- the reaction MoH* → Mo* + H* on Mo(321): RPBE//rev-vdW-DF2 (remark: this method puts whole depositions too far uphill) reaction energy (each species adsorbed separately) -0.10 eV
- elementary step cyclo[CH2CH2CH2CH2CH2]* → cyclo[CH2CH2CH2CH2CH]* + H* on the Ru(10-15) surface: r2SCAN+rVV10//rev-vdW-DF2 (remark: not checked against measurements) reaction energy (each species adsorbed separately) -0.64 eV
- reaction Ti(CH3)(Cp)* → Ti(Cp)* + CH3* on N/Ti-terminated TiN(100): RPBE//rev-vdW-DF2 (remark: this method puts whole depositions too far uphill) reaction energy (each species adsorbed separately) 0.63 eV
- clean W(110), reaction SiH2(NEt2)2 → SiH(NEt2)2* + H* (SiH2(NEt2)2 = bis(diethylamino)silane) at a full inhibitor layer of (dimethylamino)trimethylsilane (bound by SiMe3(NMe2) → SiC5H14N* + ½ H2; 2.0 per nm²), 1.48 nm² cell: rev-vdW-DF2//r2SCAN+rVV10 (remark: not checked against measurements; the inhibitors move aside, over an unknown barrier) reaction energy (from the separated reactants to the adsorbed products) -1.23 eV
- amorphous Ta2O5 with 4.7 OH/nm², reaction [C2H3O2]* + Ru(tmm)(CO)3 → [C2H3O2]Ru(tmm)(CO)2* + CO (Ru(tmm)(CO)3 = tricarbonyl(trimethylenemethane)ruthenium) at a full inhibitor layer of acetic acid (bound by AcOH + OH* → C2H3O2* + H2O; 3.9 per nm²), less one molecule per cell,, 1.27 nm² cell: r2SCAN+rVV10 (remark: not checked against measurements; one patch of a glass that a learned potential made; the slab has a lower form) reaction energy (from the separated reactants to the adsorbed products) 0.37 eV, reaction energy (from the separated reactants to the separated products) 0.62 eV
- reaction Ta(N(CH3)2)4(NH)* → Ta(HN(CH3)2)(N(CH3)2)3N* on N-terminated ε-TaN(10-11): rev-vdW-DF2 (remark: this method puts whole depositions too far uphill) reaction energy (each species adsorbed separately) -0.30 eV
- dissociation of adsorbed SiHF2 into SiHF* and F* on Si-terminated Mo3Si(110): r2SCAN+rVV10//rev-vdW-DF2 (remark: not checked against measurements) reaction energy (each species adsorbed separately) 0.28 eV
- elementary step PH3* → PH2* + H* on the Ru/Si-terminated (110) surface of RuSi in the CsCl structure type: RPBE//rev-vdW-DF2 (remark: not checked against measurements) reaction energy (each species adsorbed separately) -0.03 eV